LAK run on hydrogen on oxygen's site in a stack of monoclinic HfO2(010) sandwiched between TiN(001) electrodes, distance to the outermost electrode plane 1.8 Å, interface 1, neighbours: 3 Hf, 1 Ti, sheet density 9.4×10¹³ cm⁻² (remark: one site in one model; only its sign was checked against measurements) finished: change in electron barrier height, ΔΦB,n (positive = higher EWF) = -0.25 eV